compound, symmetry, case, theory, remark, result
Ru3Ni, "Pmmm, #47", "(001) plane strained biaxially by +2%, remaining dimensions unchanged", PBEsol, -, N(E) within ~0.2 eV of E_F 1.257 states/eV per atom; mean Fermi velocity ⟨v_F⟩ 3.671 10⁵ m/s; energy relative to the unstrained structure 21.23 meV/atom; mean in-plane normal stress in the tension-positive convention 13.28 GPa
Pt6Ge2Si, "P-62m, #189", [1-100] axis strained uniaxially by -1%, PBE, -, N(E) within ~0.2 eV of E_F 0.223 states/eV per atom; energy relative to the unstrained structure 0.354 meV/atom; axial stress under uniaxial loading (tensile positive) -0.790 GPa
TiTa2Si6, "C222, #21", -3% axial strain along [010] at fixed cross-section, PW91, -, N(E) within ~0.2 eV of E_F 0.233 states/eV per atom
MoAg, Cmmm, "+2% biaxial strain in the (100) plane, other dimensions held", RPBE, -, N(E) within ~0.2 eV of E_F 0.760 states/eV per atom; mean Fermi velocity ⟨v_F⟩ 5.237 10⁵ m/s
MoGe, "P213, #198", lattice parameters set to RuGe values, LDA, -, N(E) within ~0.2 eV of E_F 0.704 states/eV per atom
NiWMo2, "Cmm2, #35", [100] axis strained uniaxially by +1.6%, r²SCAN, -, N(E) within ~0.2 eV of E_F 0.745 states/eV per atom; mean Fermi velocity ⟨v_F⟩ 4.732 10⁵ m/s
HfNi4Sn, "F-43m, #216", -, PBEsol, -, N(E) within ~0.2 eV of E_F 0.862 states/eV per atom
CoNiGeSi, "P21, #4", [010] axis strained uniaxially by +2.4%, PBE, -, N(E) within ~0.2 eV of E_F 0.489 states/eV per atom; energy relative to the unstrained structure 3.108 meV/atom; axial stress under uniaxial loading (tensile positive) 3.334 GPa
Hf2Au, I4/mmm, -0.75% biaxial strain in the (001) plane, PBE, -, N(E) within ~0.2 eV of E_F 0.360 states/eV per atom; mean Fermi velocity ⟨v_F⟩ 5.006 10⁵ m/s; energy relative to the unstrained structure 1.132 meV/atom; mean in-plane normal stress in the tension-positive convention -1.147 GPa
PtSn4-type IrSn4, -, -, PBEsol, -, N(E) within ~0.2 eV of E_F 0.444 states/eV per atom
ZnCo2Ge, "Fm-3m, #225", -, PBEsol, -, N(E) within ~0.2 eV of E_F 0.659 states/eV per atom; mean Fermi velocity ⟨v_F⟩ 2.563 10⁵ m/s; highest spin magnetic moment among all atomic sites 0.000 Bohr magnetons
MgPtO2, R-3m, "+3% uniaxial strain along [11-20], other dimensions held", PBE, -, N(E) within ~0.2 eV of E_F 0.875 states/eV per atom; mean Fermi velocity ⟨v_F⟩ 2.421 10⁵ m/s; energy relative to the unstrained structure 5.022 meV/atom; axial stress under uniaxial loading (tensile positive) 4.542 GPa
Ag2CoAl, Fm-3m, -, PBE, doubtful, N(E) within ~0.2 eV of E_F 1.122 states/eV per atom; mean Fermi velocity ⟨v_F⟩ 2.756 10⁵ m/s; spin polarization ratio near the Fermi energy -68.29 %
CoNiCu, "P3m1, #156", -, LAK, -, N(E) within ~0.2 eV of E_F 0.689 states/eV per atom; mean Fermi velocity ⟨v_F⟩ 4.134 10⁵ m/s; spin polarization ratio near the Fermi energy -62.40 %; highest spin magnetic moment among all atomic sites 2.032 Bohr magnetons
CuGaO2, "P3m1, #156", -, PW91, -, N(E) within ~0.2 eV of E_F 0.393 states/eV per atom; mean Fermi velocity ⟨v_F⟩ 1.351 10⁵ m/s; spin polarization ratio near the Fermi energy -17.76 %; highest spin magnetic moment among all atomic sites 0.090 Bohr magnetons
Ge2Au2Te5, "P-3m1, #164", lattice parameters set to Ge2Sc2Te5 values, LDA, -, N(E) within ~0.2 eV of E_F 0.625 states/eV per atom
RuCo2, "I4/mcm, #140", -, PBEsol, -, N(E) within ~0.2 eV of E_F 1.264 states/eV per atom; spin polarization ratio near the Fermi energy -15.68 %; highest spin magnetic moment among all atomic sites 1.435 Bohr magnetons
AlCu, "Pmmn, #59", ε_biax = +2.4% in the (010) plane, PBE, -, N(E) within ~0.2 eV of E_F 0.281 states/eV per atom; mean Fermi velocity ⟨v_F⟩ 8.306 10⁵ m/s; mean in-plane normal stress in the tension-positive convention 3.301 GPa
MgBi, "P-6m2, #187", ε_biax = +2% in the (0001) plane, LDA, -, N(E) within ~0.2 eV of E_F 0.514 states/eV per atom; mean Fermi velocity ⟨v_F⟩ 9.879 10⁵ m/s; mean in-plane normal stress in the tension-positive convention -0.106 GPa
BiVSe4, P-6m2, -, PBE+D3(BJ), -, N(E) within ~0.2 eV of E_F 0.538 states/eV per atom; spin polarization ratio near the Fermi energy -10.62 %; highest spin magnetic moment among all atomic sites 1.019 Bohr magnetons
AuZr2, "I4/mmm, #139", lattice parameters set to CuZr2 values, rev-vdW-DF2, -, N(E) within ~0.2 eV of E_F 0.508 states/eV per atom
PtNi7, "C2/m, #12", -, r²SCAN, -, N(E) within ~0.2 eV of E_F 1.078 states/eV per atom; spin polarization ratio near the Fermi energy -73.02 %; highest spin magnetic moment among all atomic sites 0.853 Bohr magnetons
FeCoB, "Fmmm, #69", -, PBE, -, N(E) within ~0.2 eV of E_F 0.694 states/eV per atom; spin polarization ratio near the Fermi energy -23.16 %; highest spin magnetic moment among all atomic sites 1.972 Bohr magnetons
B2 TiRu, -, under 10 GPa, r²SCAN, -, N(E) within ~0.2 eV of E_F 0.225 states/eV per atom; mean Fermi velocity ⟨v_F⟩ 7.810 10⁵ m/s